Simulation summary

Within DFT (r2SCAN), Pd interstitial migration in alpha-Al₂O₃ (R3̄c, rhombohedral) (path: the lowest for long-range travel, charge +2) (remark: a change of spin could lower the barrier; the supercell may bias an open shell's anisotropy; not checked against measurements) is found to have a diffusion barrier at -1.5% volume change under isotropic (hydrostatic) strain of 3.104 eV, a diffusion barrier at +1.5% volume change under isotropic (hydrostatic) strain of 2.897 eV, a migration energy at -2% biaxial strain in the (001) plane of 3.038 eV, a migration energy at +2% biaxial strain in the (001) plane of 2.905 eV, a minimum hopping barrier among orientations at ε = -1% under uniaxial stress σ ∥ [100] of 2.933 eV and a minimum hopping barrier among orientations at ε = +1% under uniaxial stress σ ∥ [100] of 2.894 eV.

The As–Cd complex (As_N–Cd_Ga) in wurtzite GaN (P6₃mc, hexagonal) (lowest-energy configuration for each charge state) was studied in hybrid DFT (HSE06) (remark: not checked against measurements), where its lowest principal value of the defect elastic dipole, q = +1, Fermi energy at the valence-band maximum (expansion positive) equals 14.4 eV, its second-largest principal value of the elastic dipole tensor Pij at q = +1 with the Fermi level at the valence band edge (positive sign for expansion) equals 36.6 eV and its highest principal component of the elastic dipole tensor, P_max (charge state +1, Fermi level at the valence band maximum, positive for expansion of the host) equals 36.6 eV.